Crystal	Space group	System	Method	Result
Ag$_3$Cu$_3$Sn$_2$	Amm2, no. 38	-0.8% biaxial strain parallel to (001)	PBEsol	largest Ag–ligand distance in the first coordination shell 3.101 angstrom; out-of-plane strain normal to (001) 0.974 %
AgCuO$_4$	Amm2, no. 38	at 2.5 gigapascals	PBEsol	largest Ag–ligand distance in the first coordination shell 2.213 angstrom; relative volume change -3.335 %
AgCuAl2	Pmm2	+1.5% uniaxial strain along [001]	r²SCAN	largest Ag–ligand distance in the first coordination shell 2.897 angstrom; ⟨ε$_⊥$⟩ -0.452 %
AgPt3Au2	C2	+0.8% biaxial strain in the (001) plane	r²SCAN	largest Ag–ligand distance in the first coordination shell 2.935 angstrom; out-of-plane strain normal to (001) -0.885 %
Ag$_2$CuSn	Pm, no. 6	+2.4% uniaxial strain parallel to [010]	PBE	largest Ag–ligand distance in the first coordination shell 3.114 angstrom; ⟨ε$_⊥$⟩ -0.923 %
Ag$_3$In$_3$Bi$_2$	Pm, no. 6	at 6 gigapascals	r²SCAN	largest Ag–ligand distance in the first coordination shell 3.261 angstrom; relative volume change -9.481 %
Au3Ag3Sn2	Pmm2	+0.8% uniaxial strain along [010]	PBEsol	largest Ag–ligand distance in the first coordination shell 3.068 angstrom; ⟨ε$_⊥$⟩ -0.280 %
Na3AgH4O4	Cm	-0.75% uniaxial strain along [010]	PBEsol	largest Ag–ligand distance in the first coordination shell 2.615 angstrom
AgCu4	C2/m	+1% biaxial strain in the (100) plane	r²SCAN	largest Ag–ligand distance in the first coordination shell 2.707 angstrom; out-of-plane strain normal to (100) -1.488 %
AlAg	C2/m	-1% biaxial strain in the (100) plane	PBE	largest Ag–ligand distance in the first coordination shell 3.022 angstrom; out-of-plane strain normal to (100) 1.646 %
Cu$_2$AuAg	Pmm2, no. 25	-1% biaxial strain parallel to (001)	PBEsol	largest Ag–ligand distance in the first coordination shell 2.792 angstrom; out-of-plane strain normal to (001) 1.113 %
Ag$_2$S	Cmcm, no. 63	+1.5% uniaxial strain parallel to [100]	PBEsol	largest Ag–ligand distance in the first coordination shell 2.644 angstrom; ⟨ε$_⊥$⟩ -1.135 %